Calculations on tetragonal tantalum nickel silicide TaNi₉Si₂ (space group P4/mmm) with r²SCAN yield an ε1 at 633 nm of -5.5 and an imaginary dielectric function ε2(633 nm) of 30.
With r²SCAN, we obtain for orthorhombic MnCo intermetallic (space group Imma) an ε1 at 633 nm of 3.8 and an imaginary dielectric function ε2(633 nm) of 16.
With r²SCAN, we obtain for orthorhombic Cl1 Ge2 La3 (space group Immm) an ε1 at 633 nm of 6.3 and an imaginary dielectric function ε2(633 nm) of 8.8.
With r²SCAN, we obtain for Sc2W2C3 (space group C2/m) an ε1 at 633 nm of 1.3 and an imaginary dielectric function ε2(633 nm) of 15.
Calculations on orthorhombic LaNiCu₂Zn intermetallic (space group Imm2) with r²SCAN yield an ε1 at 633 nm of -6.7 and an imaginary dielectric function ε2(633 nm) of 18.
Calculations on orthorhombic tantalum rhodium phosphide TaRhP (space group Pnma) with r²SCAN yield an ε1 at 633 nm of 11 and an imaginary dielectric function ε2(633 nm) of 23.
Calculations on monoclinic Sb1 Se5 Y6 (space group C2/m) with r²SCAN+rVV10 yield an ε1 at 633 nm of -2.4 and an imaginary dielectric function ε2(633 nm) of 2.3.
Calculations on tetragonal TiVMo₆ intermetallic (space group P4/mmm) with r²SCAN yield an ε1 at 633 nm of -2.4 and an imaginary dielectric function ε2(633 nm) of 30.
With r²SCAN, we obtain for cubic potassium cadmium fluoride K₃Cd₄F₁₂ (space group Im3̄) an ε1 at 633 nm of 0.88 and an imaginary dielectric function ε2(633 nm) of 0.40.
With r²SCAN, we obtain for tetragonal TiVAl₂ intermetallic (space group I4/mmm) an ε1 at 633 nm of 3.7 and an imaginary dielectric function ε2(633 nm) of 22.
With r²SCAN, we obtain for hexagonal HfPdGa intermetallic (space group P6̄2c) an ε1 at 633 nm of 5.1 and an imaginary dielectric function ε2(633 nm) of 26.
Calculations on Y2Ni3Ga (space group P63/mmc) with r²SCAN yield an ε1 at 633 nm of -1.8 and an imaginary dielectric function ε2(633 nm) of 27.